trigonal WSTe (P-3m1, No. 164) by r²SCAN+rVV10 -> calculated energy gap 0.00 eV
InScGe2O7 (C2) by r²SCANh -> calculated energy gap 4.54 eV
triclinic SnGe3RuP4 (P1, No. 1) by HSE06 -> calculated energy gap 1.70 eV
hexagonal Y3CuSnS7 (P6_3, No. 173), +2% biaxial strain in the (0001) plane by HSE12s -> calculated energy gap 2.85 eV
cubic ZrIrAs (F-43m, No. 216), on the lattice of TiIrAs by r2SCAN -> calculated energy gap 1.61 eV
Pd (Fm-3m), +1.6% biaxial strain in the (110) plane by HSE06 -> calculated energy gap 0.00 eV [expt.: unstrained Pd (Fm-3m): band gap 0 eV (a metal, no gap)]
rhombohedral Sr3W2O9 (R-3m, No. 166) by r2SCAN -> calculated energy gap 3.02 eV
orthorhombic TaNbV2O10 (Amm2, No. 38) by GW (G₀W₀@r²SCAN) -> calculated energy gap 3.04 eV
orthorhombic InGa2PAs2 (Imm2, No. 44) by r²SCAN+D3(BJ) -> calculated energy gap 0.75 eV
orthorhombic SrAlGaPo4 (I222, No. 23) by DSH+SOC -> calculated energy gap 0.42 eV
hexagonal KCuS (P6_3/mmc, No. 194) by HSE06 -> calculated energy gap 1.64 eV
tetragonal TaTiNb4Si4 (P4/m, No. 83), -0.5% biaxial strain in the (001) plane by PBEsol -> calculated energy gap 0.00 eV
Zn2Si2P2SbAs (P1) by MVS -> calculated energy gap 1.39 eV
tetragonal CoZn3 (I4/mmm, No. 139) by HSE06 -> calculated energy gap 0.00 eV
VIr2Zn (P4/mmm), +2% biaxial strain in the (001) plane, other dimensions held by HSE06 -> calculated energy gap 0.00 eV
CuAg2SbTe4 (Cmmm) by HSE12 -> calculated energy gap 0.00 eV